{"formula": "PbZnSeTe", "sg": "P3m1", "xc": "DFT-PBEsol", "calculated E_g [eV]": 0.58}
{"formula": "2H-AlN", "xc": "DFT-r2SCAN", "cell parameter a [Å]": 3.107, "unit cell dimension c [Å]": 4.979, "crystallographic density D_x [g/cm³]": 3.271, "mean nearest-neighbour distance [Å]": 1.888, "distance from nitrogen to the closest atom in its first coordination shell [Å]": 1.888, "maximum distance from N to its first-shell neighbors [Å]": 1.900, "measured": "a = 3.111, c = 4.978 Å, density 3.26 g/cm³ (2H)"}
{"formula": "Pd2BiSb", "sg": "P-6m2", "xc": "DFT-PBE", "E_form [eV/atom]": -0.35}
{"formula": "Te2SiO6", "sg": "P2_1/c", "xc": "SevenNet-l3i5 (machine-learned potential)", "lowest optical phonon frequency at Γ (imaginary shown as negative) [cm⁻¹]": 59.21}
{"formula": "RbF", "case": "sheet", "xc": "DFT-PBEsol", "IP [eV]": 5.62}
{"formula": "ordered GaP0.8As0.2", "sg": "I-4", "xc": "DFT-PBEsol", "remark": "without LO-TO splitting", "ω_max(Γ) [cm⁻¹]": 382}
{"formula": "InNaO", "sg": "P-42m", "xc": "DFT-r2SCAN", "E_form [eV/atom]": -0.80}
{"formula": "ordered GaP0.875As0.125", "sg": "R3", "case": "biaxially strained by +2% in the (0001) plane, cell otherwise fixed", "xc": "DFT-PBEsol", "mean nearest-neighbour distance [Å]": 2.349, "distance from phosphorus to the closest atom in its first coordination shell [Å]": 2.332, "maximum distance from P to its first-shell neighbors [Å]": 2.457}